Computed values

r²SCAN gives a (110)-oriented tetragonal ZrPd₅In₄ surface (P4/mmm) (7.1 Å thick) an average nearest-neighbour interatomic distance of 2.770 Å, a height difference between the highest and lowest nuclei in the film of 5.107 Å and a shortest nearest-neighbor distance of 2.692 Å. r²SCAN predicts that the (110) surface of La4CuZn (P4/mmm) (5.2 Å film) has an average nearest-neighbour interatomic distance of 3.001 Å, a height difference between the highest and lowest nuclei in the film of 2.767 Å and a shortest nearest-neighbor distance of 2.848 Å. r²SCAN gives a (110)-oriented tetragonal Zr₂Sn surface (I4/mmm) (13.1 Å thick) an average nearest-neighbour interatomic distance of 3.031 Å, a height difference between the highest and lowest nuclei in the film of 11.20 Å and a shortest nearest-neighbor distance of 3.001 Å. r²SCAN predicts that a (100)-oriented monoclinic V₉W surface (P2₁/m) (14.0 Å thick) has an average nearest-neighbour interatomic distance of 2.434 Å, a height difference between the highest and lowest nuclei in the film of 12.91 Å and a shortest nearest-neighbor distance of 2.184 Å. GGA-PBEsol gives a (0001)-oriented rhombohedral Ca₂Pd₆Si surface (R3̄m) (15.1 Å thick) an average nearest-neighbour interatomic distance of 2.440 Å, a height difference between the highest and lowest nuclei in the film of 12.82 Å and a shortest nearest-neighbor distance of 2.269 Å. r²SCAN gives the (001) surface of Nb4Au (C2/m) (10.8 Å film) an average nearest-neighbour interatomic distance of 2.669 Å, a height difference between the highest and lowest nuclei in the film of 9.758 Å and a shortest nearest-neighbor distance of 2.479 Å. GGA-PBEsol gives a (010)-oriented orthorhombic HfCo₆Zn₅ surface (Cmmm) (6.1 Å thick) an average nearest-neighbour interatomic distance of 2.450 Å, a height difference between the highest and lowest nuclei in the film of 4.248 Å and a shortest nearest-neighbor distance of 2.415 Å. GGA-PBEsol gives a (010)-oriented orthorhombic Bi₂InSbTe₆ surface (Imm2) (9.5 Å thick) an average nearest-neighbour interatomic distance of 3.030 Å, a height difference between the highest and lowest nuclei in the film of 6.257 Å and a shortest nearest-neighbor distance of 2.946 Å. r²SCAN gives the (110) surface of V5MoMn4 (P4/mmm) (8.1 Å film) an average nearest-neighbour interatomic distance of 2.403 Å, a height difference between the highest and lowest nuclei in the film of 6.553 Å and a shortest nearest-neighbor distance of 2.313 Å. GGA-PBEsol gives a (0001)-oriented hexagonal BaMn₃As₃ surface (P6₃/m) (4.1 Å thick) an average nearest-neighbour interatomic distance of 2.425 Å, a height difference between the highest and lowest nuclei in the film of 2.239 Å and a shortest nearest-neighbor distance of 2.271 Å. r²SCAN predicts that a (112̄0)-oriented hexagonal ordered LaAs₀.₅Sb₀.₅ surface (P6₃/mmc) (11.0 Å thick) has an average nearest-neighbour interatomic distance of 3.041 Å, a height difference between the highest and lowest nuclei in the film of 8.968 Å and a shortest nearest-neighbor distance of 2.966 Å. GGA-PBEsol gives a (110) film of BeGeN2 (about 7 Å thick (on the ordered crystal's own axes), with Ca for the outermost Be) an average nearest-neighbour interatomic distance of 1.815 Å, a thickness between the outermost atoms of 7.210 Å and a nearest-neighbor distance between a substituted site and the rest of the film of 2.250 Å. HSE gives a (100)-oriented monoclinic RbCrCl₃ surface (C2/c) (12.0 Å thick) (remark: not the ground state) an average nearest-neighbour interatomic distance of 2.582 Å, a height difference between the highest and lowest nuclei in the film of 10.24 Å and a shortest nearest-neighbor distance of 2.379 Å. r²SCAN gives the (0001) surface of Mg3ZnAl3 (P63/m) (11.7 Å film) an average nearest-neighbour interatomic distance of 2.862 Å, a height difference between the highest and lowest nuclei in the film of 9.788 Å and a shortest nearest-neighbor distance of 2.831 Å. HSE06+D3 predicts that a two-dimensional (2D) nanosheet of rhombohedral MgS₂C₂O₆F₆ (R3̄) (1-layer) has an average nearest-neighbour interatomic distance of 1.423 Å, a thickness between the outermost atoms of 7.722 Å and a cell parameter a of 5.014 Å. r²SCAN predicts that the (100) surface of Au2CuSn3 (C2/m) (19.5 Å film) has an average nearest-neighbour interatomic distance of 2.697 Å, a height difference between the highest and lowest nuclei in the film of 18.36 Å and a shortest nearest-neighbor distance of 2.603 Å. HSE gives a (010)-oriented monoclinic Ba₂GeNAs surface (P2₁/m) (6.3 Å thick) an average nearest-neighbour interatomic distance of 2.303 Å, a height difference between the highest and lowest nuclei in the film of 4.813 Å and a shortest nearest-neighbor distance of 1.727 Å. r²SCAN gives a (110)-oriented MnP-type PtSi surface (7.6 Å thick) an average nearest-neighbour interatomic distance of 2.357 Å, a height difference between the highest and lowest nuclei in the film of 6.761 Å and a shortest nearest-neighbor distance of 2.305 Å. r²SCAN gives a (001)-oriented tetragonal Ti₂Rh₃ surface (I4/mmm) (7.5 Å thick) an average nearest-neighbour interatomic distance of 2.555 Å, a height difference between the highest and lowest nuclei in the film of 5.615 Å and a shortest nearest-neighbor distance of 2.514 Å. GGA-PBEsol predicts that a (110) film of VRu (about 8 Å thick, with Mn for the outermost Ru) (remark: doubtful) has an average nearest-neighbour interatomic distance of 2.416 Å, a thickness between the outermost atoms of 6.218 Å and a nearest-neighbor distance between a substituted site and the rest of the film of 2.278 Å. r²SCAN predicts that a (101̄0)-oriented rhombohedral Sc₄PdNi₃ surface (R3̄m) (5.2 Å thick) has an average nearest-neighbour interatomic distance of 2.526 Å, a height difference between the highest and lowest nuclei in the film of 3.940 Å and a shortest nearest-neighbor distance of 2.450 Å. HSE predicts that a (112̄0)-oriented rhombohedral KTlO₂ surface (R3̄m) (5.2 Å thick) has an average nearest-neighbour interatomic distance of 2.221 Å, a height difference between the highest and lowest nuclei in the film of 3.901 Å and a shortest nearest-neighbor distance of 2.000 Å. r²SCAN gives the (100) surface of CaAuBi2 (P4/nmm) (11.7 Å film) an average nearest-neighbour interatomic distance of 3.029 Å, a height difference between the highest and lowest nuclei in the film of 10.28 Å and a shortest nearest-neighbor distance of 2.815 Å. r²SCAN predicts that the (11-20) surface of CsPo (P63/mmc) (6.2 Å film) has an average nearest-neighbour interatomic distance of 3.504 Å, a height difference between the highest and lowest nuclei in the film of 4.126 Å and a shortest nearest-neighbor distance of 3.223 Å. r²SCAN predicts that a (101̄0)-oriented hexagonal Y₂RuIn₃ surface (P6₃/mmc) (10.0 Å thick) has an average nearest-neighbour interatomic distance of 2.946 Å, a height difference between the highest and lowest nuclei in the film of 8.802 Å and a shortest nearest-neighbor distance of 2.749 Å. GGA-PBEsol predicts that a (100)-oriented tetragonal Fe₂PtNi surface (I4̄m2) (7.3 Å thick) has an average nearest-neighbour interatomic distance of 2.461 Å, a height difference between the highest and lowest nuclei in the film of 5.459 Å and a shortest nearest-neighbor distance of 2.415 Å. r2SCAN+D3(BJ) gives a two-dimensional (2D) nanosheet of monoclinic VSn₂PtS₈ (Cm) (N = 2 layers) an average nearest-neighbour interatomic distance of 2.431 Å, a thickness between the outermost atoms of 8.956 Å and an average interlayer spacing of 5.791 Å. r²SCAN predicts that a (0001)-oriented hexagonal Pt₃In surface (P6₃/mmc) (4.6 Å thick) has an average nearest-neighbour interatomic distance of 2.758 Å, a height difference between the highest and lowest nuclei in the film of 2.779 Å and a shortest nearest-neighbor distance of 2.721 Å. HSE gives the (010) surface of MgHgSe2 (Cm) (4.3 Å film) an average nearest-neighbour interatomic distance of 2.526 Å, a height difference between the highest and lowest nuclei in the film of 2.705 Å and a shortest nearest-neighbor distance of 2.492 Å. HSE gives the (100) surface of Rb2GeBr2I2 (I4/mmm) (13.6 Å film) an average nearest-neighbour interatomic distance of 3.044 Å, a height difference between the highest and lowest nuclei in the film of 11.20 Å and a shortest nearest-neighbor distance of 2.600 Å. GGA-PBEsol gives a (001)-oriented slab of ErTiGe (about 8 Å thick, with yttrium in place of the outermost erbium) an average nearest-neighbour interatomic distance of 2.795 Å, a thickness between the outermost atoms of 5.140 Å and a nearest-neighbor distance between a substituted site and the rest of the film of 2.919 Å. r²SCAN predicts that the (11-20) surface of Sc2SbTe (P63/mmc) (10.2 Å film) has an average nearest-neighbour interatomic distance of 2.831 Å, a height difference between the highest and lowest nuclei in the film of 8.713 Å and a shortest nearest-neighbor distance of 2.763 Å.